* trigonal Zn4HgMgS6 (No. 156), neutral vacancy on the zinc sublattice (site 3 of 4), 36-atom simulation cell, with respect to the elemental phases: PET-MAD-S 1.6 (machine-learned potential) ΔEf 4.58 eV
* monoclinic Mo3NbS2Se6 (No. 8), neutral selenium-on-molybdenum antisite defect (site 1 of 3), 24-atom simulation cell, with respect to the elemental phases: PET-OMat-S (machine-learned potential) (remark: doubtful: it includes the strain energy of another functional's geometry) ΔEf 4.93 eV
* CaZn (Cmcm), neutral Ca vacancy, 24-atom cell, Zn-rich: PET-OMat-S (machine-learned potential) ΔEf 1.26 eV
* trigonal Sn3Ag5Au3Pd (No. 156), neutral vacancy on the palladium sublattice, 48-atom simulation cell, with respect to the elemental phases: r2SCAN+SOC (remark: doubtful: it includes the strain energy of another functional's geometry) ΔEf 1.03 eV
* Cd3Zn3SeTe5 (P3m1), neutral Cd-on-Te antisite (site 5 of 5), 36-atom cell, from the pure elements: LDA (remark: doubtful: it includes the strain energy of another functional's geometry) ΔEf 2.70 eV
* monoclinic In2TlCsI4 (No. 10), neutral vacancy on the indium sublattice (site 1 of 2), 32-atom simulation cell, with respect to the elemental phases: PET-OMat-S (machine-learned potential) ΔEf 0.42 eV
* monoclinic GeNO2 (No. 6), neutral vacancy on the nitrogen sublattice (site 1 of 2), 32-atom simulation cell, with respect to the elemental phases: r2SCAN+D3(BJ) ΔEf 4.75 eV
* In4NAs3 (P21), neutral As vacancy (site 1 of 3), 32-atom cell, from the pure elements: r²SCAN (remark: doubtful: it includes the strain energy of another functional's geometry) ΔEf 1.39 eV
* orthorhombic AlGa5P4Sb2 (No. 25), neutral vacancy on the gallium sublattice (site 2 of 3), 48-atom simulation cell, with respect to the elemental phases: HSE06 (remark: doubtful: it includes the strain energy of another functional's geometry) ΔEf 3.21 eV
* tetragonal W6NbTa (No. 123), neutral vacancy on the tantalum sublattice, 32-atom simulation cell, with respect to the elemental phases: PET-OMat-S (machine-learned potential) ΔEf 4.30 eV
* SrPt5Sb (P-1), neutral Sb-on-Pt antisite (site 2 of 5), 42-atom cell, from the pure elements: PBEsol ΔEf 0.65 eV
* trigonal Ta2HfK3O9 (No. 164), neutral vacancy on the potassium sublattice (site 1 of 2), 45-atom simulation cell, with respect to the elemental phases: HSE06 (remark: doubtful: it includes the strain energy of another functional's geometry) ΔEf 5.42 eV
* K2Cd3SnP4 (P1), neutral Ar interstitial, 30-atom cell, from the pure elements: PBEsol ΔEf 2.36 eV
* trigonal AgPt2Se3 (No. 164), neutral silver-on-platinum antisite defect (6-fold site), 36-atom simulation cell, with respect to the elemental phases: LDA (remark: doubtful: it includes the strain energy of another functional's geometry) ΔEf 0.67 eV
* monoclinic Sn2TaSSe5 (No. 8), neutral fluorine at an interstitial site, 27-atom simulation cell, with respect to the elemental phases: rev-vdW-DF2 (remark: doubtful: it includes the strain energy of another functional's geometry) ΔEf -1.71 eV
* rhombohedral NiPtCoSi3 (No. 160), neutral vacancy on the platinum sublattice, 24-atom simulation cell, with respect to the elemental phases: mBEEF (remark: doubtful: it includes the strain energy of another functional's geometry) ΔEf 2.16 eV
* trigonal Al2Se3 (No. 156), neutral hydrogen at an interstitial site, 45-atom host supercell, Se-rich regime: r2SCAN+D3(BJ) ΔEf 1.51 eV
* Nb3Mo4 (R3m), neutral Mo vacancy (next to 7 Mo and 7 Nb), 28-atom cell, Mo-rich: HSE06 (remark: doubtful: it includes the strain energy of another functional's geometry) ΔEf 5.22 eV
* tetragonal InNbTa (No. 107), neutral niobium-on-tantalum antisite defect, 27-atom simulation cell, with respect to the elemental phases: PBEsol ΔEf -0.15 eV
* triclinic ZnHg5SeTe5 (No. 1), neutral vacancy on the mercury sublattice (site 2 of 5), 36-atom simulation cell, with respect to the elemental phases: PBEsol ΔEf 1.36 eV
* orthorhombic ZnCd3S2Te2 (No. 25), neutral vacancy on the sulfur sublattice (next to 4 Cd), 32-atom simulation cell, with respect to the elemental phases: r²SCAN ΔEf 2.97 eV
* InGaAsSb (Cm), neutral In-on-Ga antisite (site 1 of 3), 36-atom cell, from the pure elements: MACE-MPA-0+D3(BJ) (machine-learned potential) ΔEf 0.22 eV
* rhombohedral Zn6MgO7 (No. 146), neutral vacancy on the oxygen sublattice (site 2 of 3), 28-atom simulation cell, with respect to the elemental phases: vdW-DF2 (remark: doubtful: it includes the strain energy of another functional's geometry) ΔEf 4.07 eV
* Ag4Cu3 (I4mm), neutral Ag vacancy (next to 8 Ag and 5 Cu), 35-atom cell, Ag-rich: HSE06 (remark: doubtful: it includes the strain energy of another functional's geometry) ΔEf 0.82 eV
* In6GaAlN8 (Pm), neutral N vacancy (site 1 of 8), 32-atom cell, from the pure elements: HSE06 (remark: doubtful: it includes the strain energy of another functional's geometry) ΔEf 2.51 eV
* monoclinic Ga5In3P8 (No. 8), neutral phosphorus-on-gallium antisite defect (site 2 of 5), 48-atom simulation cell, with respect to the elemental phases: r²SCAN ΔEf 3.01 eV
* monoclinic GaIn2P2As (No. 8), neutral vacancy on the indium sublattice (site 1 of 4), 36-atom simulation cell, with respect to the elemental phases: r²SCAN ΔEf 4.57 eV
* tetragonal Be4RbAs3 (No. 123), neutral vacancy on the arsenic sublattice (8-fold site), 64-atom simulation cell, with respect to the elemental phases: SevenNet-l3i5 (machine-learned potential) ΔEf 1.63 eV
* hexagonal CdCsBr3, neutral cadmium self-interstitial, 30-atom simulation cell, with respect to the elemental phases: AM05 (remark: doubtful: it includes the strain energy of another functional's geometry) ΔEf 1.65 eV
* hexagonal Sn5AlMn6Zr (No. 187), neutral zirconium-on-tin antisite defect (site 1 of 4), 39-atom simulation cell, with respect to the elemental phases: PET-OMat-S (machine-learned potential) ΔEf -0.41 eV
* Si2Te3, neutral silicon-on-tellurium antisite defect in a sheet, 30-atom host supercell, Si-rich regime: PBEsol ΔEf 1.42 eV
* trigonal Al2In2P3As (No. 156), neutral vacancy on the aluminum sublattice (next to 1 As and 3 P), 32-atom simulation cell, with respect to the elemental phases: MACE-MPA-0 (machine-learned potential) ΔEf 3.70 eV